formula; symmetry; functional; avg. spin mag. moment per Cr (own + induced) [μB]
ZnScCrS4; Imma, no. 74; DFT (r2SCAN); 3